PdPtCu$_2$ [P4/mmm]
functional: r²SCAN
states at Fermi level with spin-orbit coupling: 0.70 per eV per atom

Ni$_3$TiTe$_4$ [P$\bar{4}$3m]
functional: r²SCAN
states at Fermi level with spin-orbit coupling: 0.81 per eV per atom